DFT results

TiSc10Bi11AcPbO36 [P1] by r2SCAN meta-GGA => net magnetization 0.00 μB per atom
Be3Y4O9 [R3] by r2SCAN meta-GGA => net magnetization 0.00 μB per atom
CsNb3O8 [P-1] by HSE06 hybrid DFT => net magnetization 0.00 μB per atom
Tl4PbU3O12 [Im-3m] by r2SCAN meta-GGA => net magnetization 0.00 μB per atom
orthorhombic OsB2 [Pmmn] by r²SCAN+rVV10 => net magnetization 0.00 μB per atom
Al2NbTi3 [P-3m1] by r2SCAN meta-GGA (remark: the magnetic order is undecided) => net magnetization 0.02 μB per atom
AlNi8Co12YLiB6 [F-43m] by r2SCAN meta-GGA => net magnetization 0.64 μB per atom
Cu3La2O6 [Cmmm] by r²SCAN+U+rVV10 => net magnetization 0.00 μB per atom